Computed values

* α-Al2O3, H interstitial adjacent to a missing O atom (H_i–V_O), charge 0, spin 1/2, about C1 symmetry, nucleus: Al with 5 O at 1.85 to 2.07 Å, 2.72 Å from the atom with the most spin: r2SCAN on HSE06 geometries (remark: this charge is never the stable one; the isotropic part lacks core polarization) isotropic ²⁷Al HFCC 321 MHz, ²⁷Al dipolar hyperfine coupling b (A∥ = a_iso + 2b) 17.2 MHz